DFT results

MgHfRhZn (#216) | r²SCAN | calculated bandgap energy 0.00 eV
Y2TiSnO7 (#74) | GW (G₀W₀@r2SCAN) | calculated bandgap energy 5.12 eV
Fr2U2S5 (#64) | HSE06 | calculated bandgap energy 1.97 eV
YGeBi (#63) | r2SCAN+rVV10 | calculated bandgap energy 0.00 eV
K2PtTeSe (#44) | HSE06 | calculated bandgap energy 1.80 eV
NaPaF5 (#15) | HSE06 | calculated bandgap energy 3.51 eV
V5GaSi2 (#140) | r²SCAN | calculated bandgap energy 0.00 eV
Pu3O5N (C2/c) | HSE06 | calculated bandgap energy 0.65 eV
Al2CrS4 (#74) | r²SCAN | calculated bandgap energy 0.00 eV
VOF3 (#36) | HSE06 | calculated bandgap energy 4.96 eV
Pb7SnTe8 (#225) | GW (G₀W₀@r2SCAN) | calculated bandgap energy 0.83 eV
Sr3AsN (#12) | HSE06 | calculated bandgap energy 0.94 eV
ScPTe (#25) | HSE06 | calculated bandgap energy 0.00 eV
RbK2PrV2O8 (#164) | r²SCAN (remark: 4f levels left out) | calculated bandgap energy 3.82 eV
K3Sc2NpS6 (#12) | r²SCAN | calculated bandgap energy 0.83 eV
C6H12CaO14P2 (#2) | GW (G₀W₀@r2SCAN) | calculated bandgap energy 6.78 eV
CaPt2Cu3 (#191) | r²SCAN | calculated bandgap energy 0.00 eV
Cr3(P2O7)2 (#2) | HSE06 | calculated bandgap energy 3.02 eV
C14H10Cu2N6O (#7) | HSE06 | calculated bandgap energy 2.17 eV
RbPrSe4 (P4/nbm) | r2SCAN+rVV10 (remark: 4f levels left out) | calculated bandgap energy 0.86 eV
MgNb4S8 (#194) | HSE06 | calculated bandgap energy 0.00 eV
Ag2CO3 (#159) | r²SCAN | calculated bandgap energy 1.16 eV; vs lab value: Ag2CO3 (monoclinic, P21/m): band gap = 2.5 eV
RbAuHfTe3 (#11) | r2SCAN+rVV10 | calculated bandgap energy 0.25 eV
Mg5Ga4Bi (#123) | r²SCAN | calculated bandgap energy 0.00 eV
Rb3AgPb2F9 (#164) | r²SCAN | calculated bandgap energy 0.00 eV
CsHgPd2F8 (P-1) | HSE06 | calculated bandgap energy 0.73 eV
IrPdCuSn (F-43m) | HSE06 | calculated bandgap energy 0.00 eV
C2H12F5N6Sb (C2/m) | HSE06 | calculated bandgap energy 6.28 eV
SrAgVTe3 (P21/m) | HSE06 | calculated bandgap energy 0.54 eV
Ni8RhSe8 (#225) | HSE06 | calculated bandgap energy 0.00 eV
CaMgGe (#62) | HSE06 | calculated bandgap energy 0.30 eV
YCoH4 (#63) | HSE06 | calculated bandgap energy 1.17 eV